Simulation summary

When nickel disilicide (111) (Fm-3m) grown on trititanium aluminide (0001) (P6_3/mmc) is calculated with r2SCAN+rVV10, the ideal work of separation (W_sep) is 3.48 J m-2, the shortest interfacial contact distance is 2.45 Å and the contact potential difference (CPD) is 0.245 eV. When the monolayer hafnium disulfide/molybdenum (100) interface is calculated with r2SCAN+rVV10 with HSE06 band edges (remark: the sheet didn't stay whole; this method failed a lab check: a barrier's change between two contacts, against spectra), the n-type SBH is 0.429 eV and the p-type SBH is 1.62 eV. When lanthanum monosilicide on boron phosphide (001) is calculated with r²SCAN, the interfacial energy per unit area (γ_int) is 0.363 J m-2. We ran r2SCAN+rVV10 on ditungsten boride (101) (I4/mcm) grown on silicon nitride (10-10) (P6_3/m) (remark: this method failed a lab check: work of separation) and found that its ideal work of separation (W_sep) is 3.32 J m-2. We ran r2SCAN+rVV10 on Pnma Sb2S3(100) on P63/m Si3N4(10-10) and found that its ideal work of separation (W_sep) is 0.869 J m-2, its shortest interfacial contact distance is 2.05 Å and its interface dipole is -1.78 eV. We ran r2SCAN+rVV10 on platinum (111) (Fm-3m) grown on NbRu (101) (P4/mmm) and found that its ideal work of separation (W_sep) is 5.26 J m-2, its shortest interfacial contact distance is 2.55 Å and its contact potential difference (CPD) is 1.30 eV. We ran r2SCAN+rVV10 with HSE06 band edges on aluminum (100) (Fm-3m) on a rubidium calcium fluoride (100) (Pm-3m) substrate (remark: this method failed a lab check: a barrier's change between two metals on one substrate) and found that its n-type SBH is 2.75 eV and its p-type SBH is 5.97 eV. We ran HSE06 + spin-orbit coupling on the junction between Si0.5625Ge0.4375 and Si0.53125Ge0.46875, pseudomorphic on Si0.25Ge0.75(001) and found that its barrier height for electrons going from Si0.5625Ge0.4375 to Si0.53125Ge0.46875 is 0.0261 eV, its barrier height for holes going from Si0.5625Ge0.4375 to Si0.53125Ge0.46875 is -0.0173 eV, its theoretical band gap Eg of Si0.5625Ge0.4375 is 0.798 eV and its theoretical band gap Eg of Si0.53125Ge0.46875 is 0.807 eV.